Within PBE+D3(BJ)+U, nantokite (ClCu) (starting from the R3m structure) is found to have a relative energy vs. the wurtzite polymorph of -1.22 meV per atom.

Within DFT (LDA), B1 AlN is found to have a relative energy vs. the wurtzite polymorph of 97.80 meV per atom.